According to r²SCAN, FeNi3Pd (P-1, no. 2) has a nearest neighbours (Fe–Ni) of 2.43 Å and a nearest neighbours (Ni–Pd) of 2.55 Å.
According to r2SCAN+rVV10, FeIn2S4 (I-42m) has a hole mass (in the ab plane) of 5.7 m_e and a hole mass (along c) of 6.8 m_e.
At the r²SCAN level, Co6GeB2 (Immm, no. 71) shows an electrons per atom (filled shells, B 2p) of 2.8 and a band centre from the Fermi level (filled shells, B 2p) of -5.36 eV.
At the r2SCAN+rVV10 level, (O2)Zn2F6 (P2/c, no. 13) shows a magnetic moment of 0.00 μB/atom.